Simulation summary

| crystal | system | functional | remark | result |
|---|---|---|---|---|
| chlorinated monoclinic HfO2(-111), with 9.2 Cl per nm² | ligand transfer Cl* + HI → I* + HCl, which hands I to a top Hf atom (originally bonded to 4 O and 3 Cl), 1.31 nm² cell | r2SCAN+rVV10 | a far lower form of the product probably exists; includes the strain of a crowded layer; the product has a lower form | zero-point energy correction to the reaction energy, from separated reactants to separated products 0.02 eV |
| polar orthorhombic (Pca21) ZrO2 with V on 3.12% of the cation sites and N on 1.56% of the anion sites | zero stress, single Zr31VO63N SQS, homogeneous polarization switching via the tetragonal phase | r²SCAN | not checked against measurements | polarization switching barrier 37.6 meV per formula unit; energy of the polarization-reversed state with respect to the starting state, for a fixed dopant arrangement 3.7 meV per formula unit; c-axis spontaneous polarization, half the polarization change on switching 48.6 μC/cm² |